At the r2SCAN+D3 level, lithium iodide (space group #225) shows a maximum phonon frequency at Γ with the non-analytical term correction of 287 cm^-1 and a LO phonon frequency at Γ of 287 cm^-1.